Computed values

## Li₄Ag₅CuCd₄In₁₀S₂₄ [#81]
r²SCAN+rVV10 results
energy of formation: -0.79 eV per atom

## MnNi₃Al₄ [#123], (103) slab
r2SCAN results
surface energy: 1.86 J/m²